Calculated properties

Formula  Case  Functional  Remark  Isotropic HFCC of ²⁹Si [MHz]  ²⁹Si anisotropic HFCC A_aniso (A∥ = A_iso + 2A_aniso) [MHz]
Si (silicon)  Zr_{i}, charge +1, spin 3/2, about Td symmetry, nucleus: Si with 4 Si at 2.34 to 2.36 Å, 4.54 Å from the atom with the most spin, mean of 12 alike  HSE06  the isotropic part lacks core polarization  -4.05  -0.10